Calculated properties

When TiNbWRu3 intermetallic (space group P4mm) is calculated with PET-MAD-S 1.6 (machine-learned potential), the bulk modulus is 198 GPa.
We ran DSH on C5H14ClN3 (space group P21/c) (at 2 GPa) and found that its calculated smallest direct gap is 8.098 eV.
We ran HSE06 on ordered Cs0.25K0.25Na0.5MgP (space group I4mm) (remark: doubtful) and found that its hole mass (harmonic mean over directions) is 0.715 m_e.
We ran WC on potassium silver gold sulfide (K2AgAuS2) (space group P-6m2) and found that its volume is 24.4 Å³/atom.
When TiNi2Al5 intermetallic (space group P2/m) is calculated with r²SCAN, the density of states within about 0.2 eV of the Fermi level is 0.549 states/eV per atom.
When ruthenium silicide (Ru11Si5) (space group Pm-3m) is calculated with r2SCAN+rVV10, the net magnetic moment is 0.29 μB/atom.
We ran LMBJ on MgCu2SiSSe3 (space group Cm) (same cell size and shape as Cu2MnSiSSe3) and found that its calculated band gap is 1.81 eV.
When vanadium titanium rhenium sulfide (V2TiReS8) (space group Pmm2) (Pmm2 ordering, 0% unlike pairs) is calculated with r2SCAN+D3(BJ), the volume is 17.8 Å³/atom.